Computed values

Q: What does MACE-MPA-0 (machine-learned potential) give for In₆Sb₃Te₂Se (C2/m)?
A: The volume is 28.8 Å³/atom.